| crystal | symmetry | system | method | result |
|---|---|---|---|---|
| Pd4S (tetrapalladium sulfide) | No. 114 | +3.6% strain along [100], no Poisson relaxation | r2SCAN meta-GGA | average nearest-neighbor distance 2.365 Å; shortest bond length from S to its first coordination sphere 2.349 Å; longest S bond length in the first coordination shell 2.546 Å |
| Ga2GeS | No. 166 | lattice fixed to that of Sc2GeS | r2SCAN meta-GGA | average nearest-neighbor distance 2.689 Å; average of the 6 shortest interatomic distances from the Ga site 2.691 Å |
| SiS2 (silicon(IV) sulfide) | No. 33 | +1.5% biaxial strain parallel to (001), zero out-of-plane strain | HSE06 hybrid DFT | average nearest-neighbor distance 2.131 Å; shortest bond length from S to its first coordination sphere 2.130 Å; longest S bond length in the first coordination shell 2.151 Å |
| GaScSe3TeZn | No. 1 | lattice fixed to that of ZnAlGaSe3Te | r2SCAN meta-GGA | average nearest-neighbor distance 2.452 Å; average of the 4 shortest interatomic distances from the Sc site 2.599 Å |
| HfRu2Si2 | I4/mmm | on the lattice of HfNi2Si2 | r2SCAN meta-GGA | average nearest-neighbor distance 2.363 Å; average of the 4 shortest interatomic distances from the Ru site 2.272 Å |
| Ta2Se | P4/nmm | -2.4% uniaxial strain along [110], other dimensions held | r2SCAN+D3(BJ) | average nearest-neighbor distance 2.676 Å; shortest bond length from Ta to its first coordination sphere 2.621 Å; longest Ta bond length in the first coordination shell 3.323 Å |
| Al3FeMn2 | No. 123 | +6.75% shear deformation between [001] and [110] | DFT (PBEsol) | average nearest-neighbor distance 2.410 Å; shortest bond length from Al to its first coordination sphere 2.366 Å; longest Al bond length in the first coordination shell 3.171 Å |
| α-PbO2-type germanium(IV) oxide | - | +3.6% shear deformation between [001] and [010] | HSE06 hybrid DFT | average nearest-neighbor distance 1.857 Å; shortest bond length from Ge to its first coordination sphere 1.846 Å; longest Ge bond length in the first coordination shell 1.963 Å |
| LaMgY | No. 107 | +3.38% shear deformation between [110] and [001] | r2SCAN meta-GGA | average nearest-neighbor distance 3.344 Å; shortest bond length from Mg to its first coordination sphere 3.230 Å; longest Mg bond length in the first coordination shell 4.001 Å |
| AuSbSn | No. 31 | lattice fixed to that of NiSnSb | r2SCAN meta-GGA | average nearest-neighbor distance 2.564 Å; average of the 6 shortest interatomic distances from the Au site 2.599 Å |
| CrB-type GeY | - | +3.6% shear deformation between [010] and [100] | r2SCAN meta-GGA | average nearest-neighbor distance 2.825 Å; shortest bond length from Ge to its first coordination sphere 2.688 Å; longest Ge bond length in the first coordination shell 3.265 Å |
| AsGa2P | No. 156 | +2.25% shear deformation between [11-20] and [1-100] | HSE06 hybrid DFT | average nearest-neighbor distance 2.394 Å; shortest bond length from P to its first coordination sphere 2.376 Å; longest P bond length in the first coordination shell 2.405 Å |
| AgOSY | No. 166 | lattice fixed to that of YAgOSe | HSE06 hybrid DFT | average nearest-neighbor distance 2.415 Å; average of the 10 shortest interatomic distances from the S site 2.982 Å |
| Ir2Mg2Y | No. 139 | lattice fixed to that of Mg2YFe2 | r2SCAN meta-GGA | average nearest-neighbor distance 2.673 Å; mean first-shell distance ⟨R⟩ for the Ir site 2.436 Å |
| CGeSi2 | No. 115 | -1.5% strain along [100], no Poisson relaxation | r2SCAN meta-GGA | average nearest-neighbor distance 2.096 Å; shortest bond length from Ge to its first coordination sphere 2.278 Å; longest Ge bond length in the first coordination shell 2.297 Å |
| LiAg3I4 | I-42m | +3% biaxial strain in the (001) plane, other dimensions held | r2SCAN meta-GGA | average nearest-neighbor distance 2.873 Å; shortest bond length from I to its first coordination sphere 2.859 Å; longest I bond length in the first coordination shell 2.895 Å |